Computed values

When NbRh (Pmma) (r2SCAN structure, axes b < c < a) is calculated with HSE06, the mean Fermi velocity is 5.72 ×10⁵ m/s.
When cubic Si (Fd-3m) (one-dimensional strain normal to (110), laterally clamped) is calculated with r2SCAN, the strain energy (at 1.2% tensile strain) is 1.8 meV/atom, the strain energy (at 3% tensile strain) is 10.7 meV/atom, the strain energy (at 6% tensile strain) is 40.6 meV/atom, the strain energy (at 9% tensile strain) is 86.7 meV/atom, the strain energy (at 12% tensile strain) is 145.9 meV/atom and the strain energy (at 15% tensile strain) is 215.5 meV/atom.
When Be on Al's site in zinc-blende AlP (F-43m) (charge -1) is calculated with r2SCAN, the on-site force constant of Be (in any direction) is 7.0 eV/Å².
When wurtzite AlN co-doped with Zn (12.5% of cation sites) and Si (12.5% of cation sites) (cell and ions relaxed to zero stress, single Al36Zn6Si6N48 SQS cell) is calculated with LDA, the static permittivity perpendicular to c (at fixed strain) is 8.70 and the static permittivity along c (at fixed strain) is 10.06.
When the gas-phase ion-pair formation e⁻ + Cu(acac)(OH2) → Cu(acac)⁻ + H2O⁺ + e⁻ (acac: acetylacetonato) is calculated with ωB97M-V//ωB97X-D3(BJ) (remark: not checked against measurements), the thermochemical threshold energy at 0 K is 12.86 eV.
When Ti on Hf's site next to interstitial N in monoclinic HfO2 (P21/c) (in its lowest form at each charge) is calculated with HSE06 (remark: not checked against measurements), the change in formation energy at a hydrostatic volume change of -1.5% (charge +1, Fermi level at the valence band top) is -63 meV, the change in formation energy at a hydrostatic volume change of +1.5% (charge +1, Fermi level at the valence band top) is 52 meV, the change in formation energy at -2% biaxial strain in the (001) plane (charge +1, Fermi level at the valence band top) is -47 meV, the change in formation energy at +2% biaxial strain in the (001) plane (charge +1, Fermi level at the valence band top) is 22 meV, the change in formation energy at -1% strain under uniaxial stress along [100] (charge +1, Fermi level at the valence band top) is -50 meV and the change in formation energy at +1% strain under uniaxial stress along [100] (charge +1, Fermi level at the valence band top) is 48 meV.
We ran PBEsol ΔSCF on r2SCAN+rVV10 geometries on a surface Ru atom (bonded to 9 Ru, and to Al of the adsorbate; level with the adsorbate-free surface's top heavy atom) beside intact adsorbed AlCl3 on bare Ru(0001) (coverage 0.99 per nm²) (remark: its lab check passed, but had no case like this; at best metastable, as a reacted form is lower) and found that its core-level Ru 3d5/2 binding energy (from the Fermi level, calibrated to one measured line) is 279.54 eV and its core-level Ru 3d5/2 binding-energy shift (relative to the substrate's own line) is -0.46 eV.
When the gas-phase dissociation Ga(SiMe3)Cl2 → GaCl2 + SiMe3 is calculated with PBE0-D3(BJ)//ωB97X-D3(BJ) (remark: not checked against measurements), the bond dissociation energy at 0 K is 3.06 eV.
When an O atom (bonded to 3 In; 3.89 Å from the defect) at interstitial H (charge +1; as a hydroxyl; nearest metals In at 2.4 Å, In at 2.6 Å, Ga at 2.6 Å, Ga at 2.6 Å and Zn at 2.7 Å) in In-Ga-Zn oxide (amorphous, 3:2:1 metal atomic ratio) is calculated with r2SCAN (remark: such values missed their lab check; a learned potential made the glass), the quadrupole coupling C_Q of ¹⁷O is 4.68 MHz and the field-gradient asymmetry η is 0.27.
When the SnFCl + Cl channel of gas-phase SnFCl2 dissociation is calculated with r2SCAN-D4//ωB97X-D3(BJ) (remark: not checked against measurements), the bond dissociation energy at 0 K is 1.91 eV.
When F_i diffusion in Au (path: the lowest for long-range travel) is calculated with RPBE (remark: the same calculation in PBEsol missed its lab check), the lowest principal value of the saddle's elastic dipole less the ground state's orientation average (positive if it expands the crystal) is -1.2 eV, the middle principal value of the saddle's elastic dipole less the ground state's orientation average (positive if it expands the crystal) is 0.3 eV and the highest principal value of the saddle's elastic dipole less the ground state's orientation average (positive if it expands the crystal) is 0.3 eV.
When a layer of oxygen (15.5 atoms/nm²) sandwiched between two (110) surfaces of C11b-type MoSi2 (stack given from the bottom upwards, close-packed rows aligned) is calculated with PBEsol + Landauer transport (remark: the same calculation in r2SCAN missed its lab check on sharp joins of pure metals; an idealized interface; sensitive to the cell, as the crystal has few channels; its magnetic state is unsure; a lower structure may exist), the specific resistance is 39.2 fΩ m², the mean electron reflection probability is 82.6 % and the Landauer conductance per area is 0.02107 ×10¹⁵ S/m².
When a Si-on-Zr substitution complexed with interstitial O in monoclinic ZrO2 (charge 0, atom: O with 1 O at 1.46 Å, 1 Si at 1.75 Å and 1 Zr at 2.44 Å, part of the defect) is calculated with HSE06 ΔSCF on r2SCAN geometries (remark: such values missed their lab check), the core-level O 1s binding-energy shift (relative to the mean over O's sites in the perfect crystal) is 2.17 eV.
When V_O defect in amorphous In-Ga-Zn oxide, In/Ga/Zn = 1/3/6 (32 sampled electron trap sites, E_F at the CBM) is calculated with HISS (remark: a learned potential made the glass; not checked against measurements), the share of sites whose stable charge is 0 is 81 % and the share of sites whose stable charge is +2 is 19 %.
We ran HSE06 (partly with r2SCAN force constants) + T-matrix and Boltzmann transport on a Ca-on-Zn substitution in ZnO (neutral defect, directionally averaged) (remark: the same calculation in r2SCAN missed its lab check) and found that its lattice thermal conductivity at 300 K (1e17 defects/cm³) is 54.1 W/(m K), its lattice thermal conductivity at 300 K (1e18 defects/cm³) is 54.0 W/(m K), its lattice thermal conductivity at 300 K (1e19 defects/cm³) is 52.6 W/(m K), its lattice thermal conductivity at 300 K (1e20 defects/cm³) is 44.2 W/(m K) and its lattice thermal conductivity at 300 K (1e21 defects/cm³) is 23.6 W/(m K).
We ran rev-vdW-DF2 on the (100) facet of orthorhombic Ni2Si (Pnma) (outer planes as cut: Ni/Ni/Ni/Si at depths of 0.0/0.4/1.1/1.3 Å, axes: 5.0 × 3.7 × 7.0 Å) (remark: not checked against measurements) and found that its work function is 4.84 eV. Measurements on Ni2Si (Pnma) find a work function of 4.94 eV.
When interstitial F next to interstitial H in alpha-quartz SiO2 (P3221) (charge 0, C1 symmetry, atom: the defect's H, with 1 O as neighbours) is calculated with r2SCAN, the single-atom (Einstein) wavenumber (stiffest axis, with all other atoms held) is 3563 cm-1, the single-atom (Einstein) wavenumber (middle axis, with all other atoms held) is 966 cm-1 and the single-atom (Einstein) wavenumber (softest axis, with all other atoms held) is 459 cm-1.
We ran HSE06 on an Al vacancy defect in AlN (lowest formation energy configuration for each q) (remark: not checked against measurements) and found that its transition level above the valence band top at a hydrostatic volume change of -1.5% (-2/-3) is 2.871 eV, its transition level above the valence band top at a hydrostatic volume change of +1.5% (-2/-3) is 2.820 eV, its transition level above the valence band top at -2% biaxial strain in the (001) plane (-2/-3) is 3.206 eV, its transition level above the valence band top at +2% biaxial strain in the (001) plane (-2/-3) is 2.507 eV, its transition level above the valence band top at -1% strain under uniaxial stress along [100] in the most favourable orientation (-2/-3) is 2.924 eV and its transition level above the valence band top at +1% strain under uniaxial stress along [100] in the most favourable orientation (-2/-3) is 2.798 eV.
When β-Si3N4(10-10) with 1.5 HF/nm² adsorbed on the bare surface (1.32 nm² slab cell) is calculated with rev-vdW-DF2//r2SCAN+rVV10 (remark: a rebuilt layer, which a real surface needn't reach), the shift of the vacuum level from the unmodified surface (against the potential deep in the slab) is -0.31 eV.
We ran r2SCAN+rVV10 with PBEsol's Born charges and ε∞ on Sr3Zr2O7 in the Ruddlesden-Popper structure ((001) film at -2% biaxial strain, space group Cmc21, the ideal Ruddlesden-Popper cell's axes a ≤ b, single domain at 0 K and fixed strain) (remark: not checked against measurements) and found that its permittivity between fields of ±1 MV/cm (normal to the film) is 19.1, its polarization induced by 1 MV/cm (normal to the film) is 1.60 μC/cm² and its energy density stored at 1 MV/cm (normal to the film) is 0.80 J/cm³.
We ran PBEsol on the Rh-rich (1 0 0) antiphase boundary with displacement vector 1/2[1 -1 1] in CsCl-type RhAl (remark: not checked against measurements) and found that its antiphase boundary energy (at the chemical potential of elemental Al) is 4.354 J/m².
When CH3C(C)(CH3)NH2(ads) → CH3C(C)(CH2)NH2(ads) + H(ads) on the Co(0001) surface is calculated with rev-vdW-DF2 (remark: this method missed its lab check; the barrier may be too low, as DFT didn't follow the whole path), the activation barrier from the adsorbed reactant is 1.18 eV.
When Ru(CH3CH(CH2)CH3)Cl(CO)3* + H* → RuCl(CO)3* + CH3CH(CH3)CH3* on the Al-terminated RuAl(100) surface is calculated with harmonic transition-state theory on RPBE//rev-vdW-DF2, the log10 of the forward rate constant in s⁻¹ (200 °C, per site at unit coverages) is -3.2, the log10 of the forward rate constant in s⁻¹ (300 °C, per site at unit coverages) is -0.3, the log10 of the forward rate constant in s⁻¹ (400 °C, per site at unit coverages) is 1.8 and the log10 of the backward rate constant in s⁻¹ (300 °C, per site at unit coverages) is -9.3.
When AlCl3 adsorbed on bare amorphous InGaZnO4 (coverage 0.86 per nm², intact) is calculated with ωB97M-V//r2SCAN+rVV10 (remark: not checked against measurements; one small patch, and a learned potential made the glass), the adsorption energy (against half a free Al2Cl6 molecule) is -3.29 eV.
We ran PBE0-D3(BJ)/SMD//B3LYP-D4 with no outer waters and a literature proton hydration energy on the aqueous equilibrium [Cu(OH)(H2O)5]⁺ ⇌ [Cu(OH)2(H2O)3] + H2O + H⁺ (remark: the same calculation in ωB97M-V/SMD missed its lab check; the method's mean absolute error on like measurements is 4.1 log units) and found that its pKa at 25 °C is 9.3.
We ran PBEsol on r2SCAN+rVV10 geometries on a (001) superlattice of anatase TiO2 and SnO2 (2 and 2 cation planes in turn, stress-free, space group Pmma, the ideal anatase cell's axes a ≤ b) (remark: this method missed its lab check) and found that its optical permittivity along a is 5.59, its optical permittivity along b is 5.14 and its optical permittivity along c is 5.07.
We ran r2SCAN+rVV10 on the reaction MoCl5 → MoCl4* + Cl* at a full inhibitor layer of (dimethylamino)dimethyl(octyl)silane (bound by SiMe2(nOct)(NMe2) + H* → SiC10H23* + C2H7N; 2.7 per nm²), less one molecule per cell, on a-Al2O3 (7.2 OH/nm²) (in-plane cell area 1.11 nm²) (remark: not checked against measurements; energies may be too low, as the slab itself rearranged; from a constrained structure, not a true saddle; one patch of a glass that a learned potential made; the slab has a lower form; the top may be a constrained point on the way into the layer) and found that its transition-state energy (relative to the separated reactants) is -0.61 eV and its shift of the transition-state energy by the inhibitor (inhibited less uninhibited surface, each at its best site) is 1.15 eV.
We ran rev-vdW-DF2 on the reaction Al(CH3)3F* + MoF5* → Al(CH3)2F* + Mo(CH3)F5* on Mo(321) (remark: this method puts whole depositions too far uphill; a bond is so stretched that an adsorbate may be little more than its pieces) and found that its reaction energy (each species adsorbed separately) is 0.36 eV.
We ran rev-vdW-DF2 on W substituting for one Si atom at a depth of 0.4 Å in Sc-terminated ScSi(010) (axes c < a < b) (remark: this method missed its lab check on pure metals) and found that its substitution energy (W taken from solid W, Si returned to solid Si) is 3.57 eV.
We ran HSE06-D3(BJ)//r2SCAN+rVV10 on the reaction Hf(CH3)2* + F* + CH4(g) → Hf(CH3)3* + HF(g) at the added Hf atom (originally bonded to 6 F) on HfF4(100) with one added HfF4 unit (1.52 nm² cell) (remark: not checked against measurements) and found that its reaction energy of the ligand's uptake is 2.21 eV.
When an O atom (of a hydroxyl; neighbours In at 2.20 Å (which has 5 O), In at 2.21 Å (6 O), In at 2.38 Å (6 O); H at 1.009 Å; 1.01 Å from the defect) at interstitial H (charge +1; as a hydroxyl; nearest metals In at 2.6 Å, In at 2.6 Å, In at 2.8 Å, In at 2.9 Å and In at 3.1 Å) in In-Ga-Zn oxide (amorphous, 3:1:1 metal atomic ratio) (1 eV broadening applied, energy calibrant: measured ZnO peak) is calculated with r2SCAN with a full core hole (remark: such values missed their lab check; a learned potential made the glass), the onset of the O K-edge absorption (where the cross-section reaches 0.25 Mb) is 533.18 eV, the centroid of the O K-edge absorption (over 528 to 548 eV) is 539.01 eV, the peak energy of the O K-edge absorption (1st of 2 peaks) is 534.6 eV and the peak energy of the O K-edge absorption (2nd of 2 peaks) is 538.8 eV.
When the elementary step CH3CHC* → CH3CC* + H* at the Al/Co-terminated (110) surface of CoAl is calculated with optB88-vdW//rev-vdW-DF2 (remark: the same calculation in rev-vdW-DF2 missed its lab check), the activation barrier from the adsorbed reactant is 0.80 eV.